Calculated properties

1. 2H-MoSe₂ [P6₃/mmc, no. 194], substitutional Cr impurity at the Mo site: HSE (remark: unreliable, as a larger cell changes the relaxation energy greatly; this method missed its lab check on levels) E_rel (h⁺ capture at q = -1) 0.10 eV, mean energy of the phonons coupled to hole capture by a centre of charge -1 23 meV
2. Si-I, substitutional Bi, spin state with total moment 0 μB for defect charge +1 and 1 μB for defect charge 0: HISS (remark: depends on the cell's size; such values missed their lab check) reorganization energy in charge state +1, from the optimized geometry of charge state 0 0.01 eV, Huang–Rhys factor in charge state +1, starting from the geometry of charge state 0 0.29, ħΩ (charge +1, +1/0 configuration coordinate) 42 meV, reorganization energy in charge state 0, from the optimized geometry of charge state +1 0.01 eV, Huang–Rhys factor in charge state 0, starting from the geometry of charge state +1 0.27, ħΩ (charge 0, +1/0 configuration coordinate) 39 meV
3. monoclinic HfO₂ [P2₁/c, no. 14], substitutional As impurity at the O site, O site type: 4 × Hf at mean 2.20 Å, spin polarization 1 μB at q = +4 and 0 μB at q = +3: DD-r2SCAN (remark: it has rearranged away from the named sites; one charge is never the lowest (negative U); an unsure charge correction; such values missed their lab check) reorganization energy in charge state +4, from the optimized geometry of charge state +3 0.92 eV, Huang–Rhys factor in charge state +4, starting from the geometry of charge state +3 25, ħΩ (charge +4, +4/+3 configuration coordinate) 29 meV, reorganization energy in charge state +3, from the optimized geometry of charge state +4 0.96 eV, Huang–Rhys factor in charge state +3, starting from the geometry of charge state +4 26, ħΩ (charge +3, +4/+3 configuration coordinate) 30 meV
4. alpha-quartz SiO₂, substitutional F impurity at the O site, spin state with total moment 0 μB for defect charge +1 and 1 μB for defect charge 0: HSE (remark: one charge is never the lowest (negative U); such values missed their lab check) reorganization energy in charge state +1, from the optimized geometry of charge state 0 3.22 eV
5. alpha-GaN, Sc–vacancy defect pair (Sc_Ga–V_N), spin state with total moment 1 μB for defect charge 0 and 2 μB for defect charge -1: r²SCAN (remark: the spin is unsure; one charge would lose its carrier to a band; such values missed their lab check) reorganization energy in charge state 0, from the optimized geometry of charge state -1 0.58 eV, Huang–Rhys factor in charge state 0, starting from the geometry of charge state -1 17, ħΩ (charge 0, 0/-1 configuration coordinate) 28 meV, reorganization energy in charge state -1, from the optimized geometry of charge state 0 0.57 eV, Huang–Rhys factor in charge state -1, starting from the geometry of charge state 0 16, ħΩ (charge -1, 0/-1 configuration coordinate) 29 meV
6. β-Si3N4 [P63/m], C on Si's site next to interstitial H, net spin 0 μB at charge -1 and 1 μB at charge -2: HISS (remark: it has rearranged away from the named sites; one charge is never the lowest (negative U); from an extrapolated curve; such values missed their lab check) reorganization energy in charge state -2, from the optimized geometry of charge state -1 2.76 eV
7. baddeleyite (ZrO₂), vacancy on the Zr sublattice, overall spin moment 0 μB when the defect charge is -2, 1 μB when it is -3, metastable arrangement when it is -2: HISS (remark: one charge is never the lowest (negative U); a lower electronic state was found; such values missed their lab check) reorganization energy in charge state -2, from the optimized geometry of charge state -3 3.23 eV
8. 4H-SiC, substitutional Nb impurity at the Si site, at a cubic (k) Si lattice site, total spin moment 1 μB in the 0 charge state and 2 μB in the -1 charge state: HSE (remark: such values missed their lab check) reorganization energy in charge state 0, from the optimized geometry of charge state -1 0.37 eV, Huang–Rhys factor in charge state 0, starting from the geometry of charge state -1 8.9, ħΩ (charge 0, 0/-1 configuration coordinate) 34 meV, reorganization energy in charge state -1, from the optimized geometry of charge state 0 0.34 eV, Huang–Rhys factor in charge state -1, starting from the geometry of charge state 0 8.4, ħΩ (charge -1, 0/-1 configuration coordinate) 33 meV